{"formula": "ordered CdS0.5Se0.5", "sg": "P3m1", "case": "P3m1 ordering, 12% unlike pairs", "xc": "vdW-DF-C09", "remark": "doubtful: it includes the strain energy of another functional's geometry", "enthalpy of formation [eV/atom]": -0.62}
{"formula": "NbMoSe2Te2", "sg": "P3m1", "xc": "vdW-DF-cx", "remark": "doubtful: it includes the strain energy of another functional's geometry", "enthalpy of formation [eV/atom]": -0.52}
{"formula": "CaZrAs2", "sg": "R-3m", "xc": "DFT (LDA)", "enthalpy of formation [eV/atom]": -1.26}
{"formula": "SnZrN2", "sg": "Ima2", "xc": "DFT-PBE", "remark": "doubtful: it includes the strain energy of another functional's geometry", "enthalpy of formation [eV/atom]": -0.66}
{"formula": "CdZnS2", "sg": "P3m1", "xc": "PET-OMat-S (machine-learned potential)", "enthalpy of formation [eV/atom]": -0.70}
{"formula": "TaMo3As4", "sg": "P-6m2", "xc": "DFT-PBEsol", "enthalpy of formation [eV/atom]": -0.36}
{"formula": "antiperovskite Co3InN", "xc": "DFT-PBEsol", "enthalpy of formation [eV/atom]": -0.16}
{"formula": "WSe3 (tungsten triselenide)", "sg": "P-421m", "xc": "revPBE", "enthalpy of formation [eV/atom]": -0.02}
{"formula": "MoNi2Al", "sg": "Fm-3m", "xc": "DFT-PBEsol", "enthalpy of formation [eV/atom]": -0.20}
{"formula": "Li2NbOsN6", "sg": "R-3", "xc": "MACE-MPA-0 (machine-learned potential)", "enthalpy of formation [eV/atom]": 0.21}
{"formula": "Pb3P2As4Cl4", "sg": "P3m1", "xc": "PET-OMAD-S (machine-learned potential)", "remark": "doubtful: it includes the strain energy of another functional's geometry", "enthalpy of formation [eV/atom]": -0.10}
{"formula": "PtPd3Si4", "sg": "R3", "xc": "r2SCAN+rVV10", "remark": "doubtful: it includes the strain energy of another functional's geometry", "enthalpy of formation [eV/atom]": -0.33}
{"formula": "ordered AlP0.75Sb0.25", "sg": "Amm2", "xc": "DFT-r2SCAN", "enthalpy of formation [eV/atom]": -0.55}
{"formula": "rutile niobium(IV) oxide", "xc": "DFT-PBE", "enthalpy of formation [eV/atom]": -2.51, "measured": "formation enthalpy -797 kJ/mol (rutile type)"}
{"formula": "NbMoCo6", "sg": "P4/mmm", "xc": "PET-OMat-S (machine-learned potential)", "enthalpy of formation [eV/atom]": -0.09}
{"formula": "Ni3Cu3Sn2", "sg": "Pm", "xc": "DFT-PBEsol", "remark": "doubtful: it includes the strain energy of another functional's geometry", "enthalpy of formation [eV/atom]": -0.12}
{"formula": "ordered Hf0.5Zr0.5O2", "sg": "I41md", "xc": "DFT-PBE", "enthalpy of formation [eV/atom]": -3.41}
{"formula": "FePd", "sg": "Pm-3m", "xc": "PET-OMat-S (machine-learned potential)", "remark": "not the ground state", "enthalpy of formation [eV/atom]": 0.06}
{"formula": "ThCr2Si2-type BaCo2As2", "sg": "I4/mmm", "xc": "DFT-PBEsol", "remark": "doubtful: it includes the strain energy of another functional's geometry", "enthalpy of formation [eV/atom]": -0.63}
{"formula": "LaOs3Pb2", "sg": "P6/mmm", "xc": "PET-OMat-S (machine-learned potential)", "enthalpy of formation [eV/atom]": 0.60}
{"formula": "GaAl6Sb7", "sg": "R3m", "xc": "PBE+D3", "remark": "doubtful: it includes the strain energy of another functional's geometry", "enthalpy of formation [eV/atom]": -0.16}
{"formula": "Ni3As", "sg": "P63/mmc", "xc": "AM05", "remark": "doubtful: it includes the strain energy of another functional's geometry", "enthalpy of formation [eV/atom]": -0.16}
{"formula": "Pt3PdGe4", "sg": "Pm", "xc": "AM05", "remark": "doubtful: it includes the strain energy of another functional's geometry", "enthalpy of formation [eV/atom]": -0.51}
{"formula": "YLuO3", "sg": "I4/mcm", "xc": "DFT-PBEsol", "enthalpy of formation [eV/atom]": -3.41}
{"formula": "Pb2BiTaO6", "sg": "Amm2", "xc": "DFT (LDA)", "remark": "doubtful: it includes the strain energy of another functional's geometry", "enthalpy of formation [eV/atom]": -1.89}
{"formula": "TaMoN2", "sg": "P-6", "xc": "MACE-MPA-0 (machine-learned potential)", "enthalpy of formation [eV/atom]": -0.59}
{"formula": "SiAl", "sg": "Cmmm", "xc": "DFT-PBEsol", "enthalpy of formation [eV/atom]": 0.20}
{"formula": "Nb3CN2", "sg": "Immm", "xc": "revPBE", "remark": "doubtful: it includes the strain energy of another functional's geometry", "enthalpy of formation [eV/atom]": -0.92}
{"formula": "GeSb (germanium antimonide)", "sg": "P4/mmm", "xc": "DFT-r2SCAN", "remark": "doubtful: it includes the strain energy of another functional's geometry", "enthalpy of formation [eV/atom]": 0.31}
{"formula": "LuScFe4O8", "sg": "C2/m", "xc": "DFT-PBEsol", "remark": "not the ground state", "enthalpy of formation [eV/atom]": -1.97}
{"formula": "CsRbW4O12", "sg": "F-43m", "xc": "DFT-PBEsol", "enthalpy of formation [eV/atom]": -2.20}
{"formula": "SnNbGe2", "sg": "P-4m2", "xc": "DFT-PBEsol", "enthalpy of formation [eV/atom]": 0.57}